First-principles data

Crystal & Symmetry & System & Functional & Remark & Formation energy [eV] \\
\hline
WMo & R3 & neutral $\mathrm{W_{Mo}}$ center (14-fold site), 32-atom cell, Mo-rich & DFT (LDA) & doubtful: it includes the strain energy of another functional's geometry & -0.23 \\
Ba$_{2}$InO$_{3}$Br & P4/nmm & neutral $\mathrm{V_{O}}$ center (next to 2 In), 28-atom cell, from the pure elements & MACE-MPA-0+D3(BJ) (machine-learned potential) & - & 4.34 \\
KMnF$_{4}$ & P2$_{1}$/c & neutral $\mathrm{O_{i}}$ center, 24-atom cell, from the pure elements & DFT (PBEsol) & - & 2.33 \\
Au5In & P2/m & neutral In-on-Au antisite (site 2 of 3), 36-atom cell, Au-rich & r2SCAN+D4 & - & 0.21 \\
CaMgCu & P4/nmm & neutral $\mathrm{V_{Ca}}$ center, 48-atom cell, from the pure elements & DFT (PBEsol) & - & 2.03 \\
SrCaZn$_{2}$As$_{3}$ & P$\bar{1}$ & neutral $\mathrm{Zn_{Ca}}$ center, 28-atom cell, from the pure elements & PET-OMat-S+D3(BJ) (machine-learned potential) & - & 3.21 \\
Pb7F12Cl2 & P-6 & neutral Pb vacancy (next to 7 F), 42-atom cell, from the pure elements & DFT (PBEsol) & doubtful: two programs disagree under PBEsol & 5.30 \\
Zr$_{3}$S & P1 & neutral $\mathrm{S_{i}}$ center, 32-atom cell, S-rich & DFT (r2SCAN) & - & -0.67 \\